Computed values

We ran ωB97M-V/SMD//B3LYP-D4 on the aqueous cleavage of the Si-H bond of Si(OSiH3)3-H (a cluster model of silicon's native oxide) by water (helped by H3PO4) (3 further explicit waters, etchant at 1 mol/L, associative path) (remark: this method missed its lab check) and found that its gas-phase electronic component of the free-energy barrier at 25 °C is 22.9 kJ mol⁻¹, its continuum solvation component of the Gibbs free energy barrier at 25 °C is 34.4 kJ mol⁻¹, its ΔZPE term of the free-energy barrier ΔG‡ at 25 °C is -6.5 kJ mol⁻¹, its thermal contribution to the activation enthalpy (excluding zero-point energy) at 25 °C is -2.8 kJ mol⁻¹ and its contribution of the entropy of activation to ΔG‡ at 25 °C (−TΔS‡) is 65.5 kJ mol⁻¹.

When a Zn atom (bonded to 3 O; 3.35 Å from the defect) at an O vacancy (charge +2; the missing O was bonded to 1 In, 1 Ga and 2 Zn; nearest metals Zn at 2.4 Å, Zn at 2.4 Å, Ga at 2.6 Å, Zn at 3.3 Å and Ga at 3.4 Å) in amorphous In-Ga-Zn oxide (In:Ga:Zn = 1:1:2) is calculated with r²SCAN (remark: such values missed their lab check; a learned potential made the glass; includes a lasting rearrangement of the glass), the zinc-67 quadrupolar coupling C_Q is 47.9 MHz and the asymmetry parameter η of the electric field gradient tensor is 0.61.

We ran HISS on interstitial Ga in β-Ga2O3 (space group C2/m) (net spin 0 μB at charge +3 and 1 μB at charge +2) (remark: one charge is never the lowest (negative U); such values missed their lab check) and found that its optical ionization energy (vertical) for electron detrapping from charge +2 is 2.81 eV.

We ran transition-state theory with Eckart tunneling on r2SCAN-D4//ωB97X-D3(BJ) on the gas-phase reaction Ru(C2H5)Cp(CO) + Si(OH)3(Si(OH)3) → Ru(Si(OH)3)2(C2H5)Cp(CO) (second reactant: a molecular model of an oxygen vacancy, which is an Si-Si bond; surface modeled: silica) (remark: not checked against measurements) and found that its log10 k at 100 °C (high-pressure limit, k in cm³ molecule⁻¹ s⁻¹) is -25.2, its log10 k at 200 °C (high-pressure limit, k in cm³ molecule⁻¹ s⁻¹) is -23.5, its log10 k at 300 °C (high-pressure limit, k in cm³ molecule⁻¹ s⁻¹) is -22.5 and its log10 k at 400 °C (high-pressure limit, k in cm³ molecule⁻¹ s⁻¹) is -21.7.

When the ledge along [011] on the (100) surface terminated by the Al layer of nickel monoaluminide (space group Pm-3m) (vicinal (5 -1 1), 10.1 Å terraces, step height one layer, no reconstruction, lowest-energy PBEsol edge termination at mid-range μ, minimum edge CN = 7 on Al, Al deficit of 1 per period vs. bulk plus terraces) is calculated with r2SCAN+rVV10 on rescaled PBEsol geometries (remark: such dipoles came out smaller than the few measured ones), the step-induced dipole moment μ per edge repeat (μ > 0 lowers the work function) is -0.173 D.

When an O atom (bonded to 1 In, 1 Ga and 1 Zn at 1.85 to 2.04 Å) in amorphous InGaZnO4 of low density (4.75 g/cm³) (defect-free, quenched sample 4) is calculated with HSE06 on r2SCAN geometries (remark: such values missed their lab check; a learned potential made the glass), the ¹⁷O C_Q is 3.34 MHz.

When a free-standing (0001) nanofilm (thickness 1.07 nm) of ruthenium (space group P6_3/mmc) (5 atomic planes, ordered array of 7.9 H adatoms per nm² on the upper surface, at 300 K, current flow in the [11-20] direction) is calculated with r²SCAN (remark: not checked against measurements), the ballistic-limit G/W is 21.6 G₀/nm, the Sharvin conductance per unit cross section G_Sh/A is 1.57 ×10¹⁵ S/m², the per-area ballistic conductance ratio (G/A)/(G/A)_bulk is 1.07, the bulk-normalized conductivity (CRTA, same τ as bulk) is 0.784 and the G_bal/G_bal,clean along the same crystal direction is 0.887.

We ran B3LYP-D4/C-PCM on the first transition state in the aqueous cleavage of the Si-H bond of Si(OSiH3)3-H (a cluster model of silicon's native oxide) by water (helped by F⁻) (3 further explicit waters, etchant at 1 mol/L, associative path; at this point: Si-O forms and H transfer) and found that its length of the Si–H bond to the leaving group is 1.471 Å, its absolute value of the imaginary frequency is 111 cm^-1, its Si···O distance for the bond being formed is 1.961 Å and its entering group–reaction centre–leaving group angle is 82 deg.

When Sr on C's site in 3C-SiC (space group F-43m) (charge +4) is calculated with r2SCAN + T-matrix (remark: not checked against measurements; the defect's scattering is probably a little low; a weak resonance can come from the cell's size; rough, as an atom is too loosely held to be harmonic), the phonon-scattering resonance frequency f_res is 1.4 THz.

We ran r2SCAN+rVV10 on rescaled rev-vdW-DF2 geometries on subsurface interstitial S under the Si-terminated CoSi2(111) surface (2.0 S atoms/nm², most stable site up to 2.58 Å deep) (remark: the same calculation in rev-vdW-DF2 missed its lab check on pure metals; the thin clean slab is slightly more stable with its upper planes slid; metastable, as a structure with a displaced host atom lies over 1 eV lower) and found that its S incorporation energy referenced to gaseous H2S minus H2 (negative means exothermic) is 3.73 eV and its energy relative to adsorbed S is 4.86 eV.

When O⁺ fragment ion production via e⁻ + SbOCl2 → SbCl2 + O⁺ + 2e⁻ in the gas phase is calculated with CCSD(T)//ωB97X-D3(BJ) (remark: not checked against measurements), the thermochemical onset at 0 K is 16.45 eV.

We ran r²SCAN on interstitial H atom in the vicinity of the a-HfO2/a-InGaZn4O7 interface (1.8 Å into a-HfO2 from interface 1, q = +1: 1 O neighbors, q = -1: 1 Ga + 1 Zn neighbors, E_F = E_VBM(a-InGaZn4O7), H2 molecule reference) (remark: one site in one model; its depth differs with its charge; not checked against measurements) and found that its defect formation energy E_f for q = -1 is 2.68 eV.

We ran r²SCAN on a Zn atom (bonded to 4 O and 1 H; to 4 O without the defect; 1.84 Å from the defect) at an O vacancy holding two H (charge 0; as two H on metals; the missing O was bonded to 2 In, 1 Ga and 1 Zn; nearest metals In at 2.1 Å, In at 2.1 Å, Ga at 2.3 Å, Zn at 2.8 Å and Ga at 3.3 Å) in In-Ga-Zn oxide (amorphous, 3:1:2 metal atomic ratio) (remark: not checked against measurements; a learned potential made the glass; includes a lasting rearrangement of the glass; with the core hole its sign may differ) and found that its initial-state zinc 1s core-electron binding energy minus its mean value in the film without defects is 0.07 eV and its initial-state zinc 1s core-electron binding energy minus that of the same atom without the defect is 0.01 eV.

We ran ωB97M-V//ωB97X-D3(BJ) on gaseous NCCC (remark: not checked against measurements) and found that its adiabatic ionization energy (AIE) is 11.57 eV.

We ran ωB97X-D3(BJ) on Rh(CH2CHCH2)(CO) + SiH4 → RhH(CH2CHCH2)(SiH3)(CO) (gas phase, oxidative addition) (remark: the bond is only partly broken in the product) and found that its Hirshfeld charge of the rhodium atom in the product is 0.19 e.

When gaseous GaO(OH) (name: hydroxooxogallium) is calculated with ωB97M-V//ωB97X-D3(BJ) (remark: not checked against measurements), the IE_v is 10.09 eV, the adiabatic ionization energy (AIE) is 9.85 eV, the EA_v is 0.51 eV, the electron affinity E(optimized neutral) − E(optimized anion) is 1.28 eV and the vertical detachment energy of the anion is 2.51 eV.

We ran RPBE//rev-vdW-DF2 on the reaction W(N(CH3)2)* → W(CH3NCH2)* + H* on W(110) and found that its forward activation barrier from the adsorbed reactant is 0.61 eV.

When In4IrSr (space group Pmma) (r2SCAN-optimized geometry with lattice parameters b < c < a) is calculated with LAK + Boltzmann transport with a constant mean free path (remark: the same calculation in r2SCAN missed its lab check), the ordinary Hall effect (OHE) coefficient in a weak a-axis magnetic field at 295 K (negative for electrons) is 8.35 ×10⁻¹⁰ m³/C, the ordinary low-field Hall coefficient R_H for B ∥ b at 295 K (negative for electrons) is 5.30 ×10⁻¹⁰ m³/C, the ordinary Hall resistivity per unit field ρ_H/B at 295 K for weak B along c (negative for electron-like conduction) is 9.11 ×10⁻¹⁰ m³/C and the ordinary Hall effect (OHE) coefficient averaged over orientations at 295 K (weak field, negative for electrons) is 7.58 ×10⁻¹⁰ m³/C.

We ran HSE on a Sc_Ga center in zinc-blende gallium arsenide (space group F-43m) (neutral charge state) (remark: from a small supercell, whose images affect the defect strongly) and found that its radial distance R of the 4 nearest As atoms from Sc is 2.59 Å and its harmonic scandium–arsenic stretch constant for the 4 closest arsenic atoms is 7.0 eV/Å².

We ran PBEsol + transition-state theory with r2SCAN vibrations on vanadium trialuminide (space group I4/mmm) (V-rich by 0.2 at.%, D0_22 phase) (remark: the same calculation in r2SCAN missed its lab check on diffusion in compounds; a lower path may exist) and found that its Arrhenius activation energy of the basal-plane mass-transport diffusion coefficient of complete formula units (not a tracer coefficient) at 300 °C is 2.30 eV, its log10[D_f.u. (cm² s⁻¹)] for net mass transport, not tracer diffusion, at 100 °C, ⊥ c is -34.5, its log10[D_f.u. (cm² s⁻¹)] for net mass transport, not tracer diffusion, at 300 °C, ⊥ c is -23.7 and its log10[D_f.u. (cm² s⁻¹)] for net mass transport, not tracer diffusion, at 400 °C, ⊥ c is -20.7.

We ran r2SCAN+rVV10 on the reaction Si-O + HCl → Si-Cl + H-O of one molecule with one Si-O bond in porous low-k organosilicate glass (SiCOH) with two methyl groups per three Si atoms (simulated as Si27C18O45H54) (one typical bond, r = 1.62 Å, θ(Si–O–Si) = 141°, nearest neighbors of attacked Si: 3 O and 1 C, of leaving O: 2 Si) (remark: the glass is a bond-switching model) and found that its calculated band gap E_g at Γ of the pristine host (no molecule present) is 6.33 eV, its calculated band gap E_g of the simulation cell (Γ point, pre-reactive complex) is 6.35 eV, its calculated gamma-point energy gap of the simulation cell at the TS geometry is 5.61 eV and its calculated Γ-point band gap of the product supercell is 6.20 eV.

We ran DD-r2SCAN on a Te_O center in monoclinic zirconia (space group P2_1/c) (O sublattice position coordinated by 4 Zr atoms, mean separation 2.21 Å, total spin magnetization 0 μB (charge state +4), 1 μB (charge state +3)) (remark: it has rearranged away from the named sites; one charge is never the lowest (negative U); an unsure charge correction; the host also self-traps holes; such barriers missed their lab check, and real ones can be far lower) and found that its E_b,p (classical, CC diagram, q = +3 before capture) is 0.63 eV and its Marcus hole-capture barrier, q = +3 is 0.61 eV.

When layered hexagonal Al0.75Sc0.25N doped with 12.5 cat% Gd, held flat (fully relaxed, single Al30Sc12Gd6N48 SQS) is calculated with r2SCAN+rVV10 (remark: not checked against measurements), the relative energy (wurtzite phase = 0) is 135.1 meV per formula unit.

When interstitial H (H_i) diffusion in titanium diboride (space group P6/mmm) ((001) in-plane diffusion, highest-lying saddle configuration, hydrogen neighboured by 2 B and 2 Ti) is calculated with r²SCAN, the shortest hydrogen-boron distance is 1.33 Å, the shortest hydrogen-titanium distance is 1.71 Å, the H offset from the nearest ideal B position is 1.24 Å and the H hop length is 0.96 Å.